Compound & Symmetry & System & Functional & Remark & Distance from the Ag atom to its nearest neighbour, N (charge -1) [Å] & Displacement of the Ag atom from the lattice site (charge -1) [Å] & Distance from the Ag atom to its nearest neighbour, N (charge -2) [Å] & Displacement of the Ag atom from the lattice site (charge -2) [Å] \\
\hline
ordered In0.125Al0.875N & Cm, #8 & substitutional Ag impurity at the Al site (Ag_Al), an ordered alloy, on the 2a site with 4 N neighbours at a mean 1.91 Å & DD-RSH-CAM & this charge state isn't settled & 2.17 & 0.01 & 2.27 & 0.11 \\